DFT results

Within r²SCAN+SOC, the (100) surface of Ca2Pd3Sb2 (C2/m) (9.9 Å film) is found to have a WF of 3.65 eV.
Al substituting for In (site 1 of 8) in In4P3Sb (P1) (1 in 16) was studied in r²SCAN, where its unit-cell edge length a equals 4.258 Å, its b lattice parameter equals 7.390 Å, its c lattice constant equals 14.62 Å, its average distance from the impurity site to the 4 nearest atoms equals 2.457 Å and its lattice volume change on a per-atom basis equals -1.432 %.
Within GGA-PBEsol, Sr$_4$Mg$_2$BiP$_3$ (Cm) is found to have a volume per atom of 28.3 Å³ per atom.
Within PET-MAD-S 1.6 (machine-learned potential), a neutral N vacancy (site 1 of 5) in Ga6Al2N5As3 (P1) (32-atom cell, from the pure elements) is found to have an E$_{form}$ of 2.54 eV.
Within r²SCAN+SOC, the Sc$_2$W$_2$C$_3$(001) surface (C2/m) (t$_{film}$ = 5.2 Å) (remark: doubtful: it includes the strain energy of another functional's geometry) is found to have a specific surface energy of 2.29 J m⁻².
An arsenic dopant on an antimony site (next to 4 Ca and 8 Sb) in CaSb$_2$ (Fddd) (site fraction 1/16) was studied in r²SCAN (remark: doubtful: it includes the strain energy of another functional's geometry), where its energy of substitution equals 0.02 eV.
A neutral cesium-on-potassium antisite defect in Cs$_2$K$_2$HgAs$_2$ (R$\bar{3}$m) (supercell size: 28 atoms, reference: pure elements) was studied in r²SCAN, where its E$_{form}$ equals 0.00 eV.
Within GGA-PBEsol, a lithium dopant on a germanium site in β-Ge$_3$N$_4$ (P6$_3$/m) (site fraction 1/18) is found to have a net spin magnetisation per cell of 2.996 Bohr magnetons and a largest local magnetic moment (spin contribution) of 0.513 Bohr magnetons.
Zr5ZnSn3 (P63/mcm) was studied in GGA-PBEsol, where its DOS within ~0.4 eV of E$_F$ equals 0.714 states/eV per atom.
A (110)-cut slab of Ba$_2$AuP (thickness ≈ 8 Å, indices referred to the ordered cell, Bi substituted for the outermost P) was studied in LDA (remark: doubtful), where its WF equals 3.47 eV.
Within r²SCAN+D3(BJ), Fe substituting for W (next to 6 S) in WSSe (P-6m2) (1 in 8) is found to have a net spin magnetisation per cell of 2.071 Bohr magnetons and a largest local magnetic moment (spin contribution) of 2.566 Bohr magnetons.
Within HSE, a phosphorus dopant on an oxygen site in CsRbSn$_2$O$_3$ (R$\bar{3}$m) (site fraction 1/12) is found to have a calculated largest gap near E$_F$ of 0.803 eV and a largest local magnetic moment (spin contribution) of 0.162 Bohr magnetons.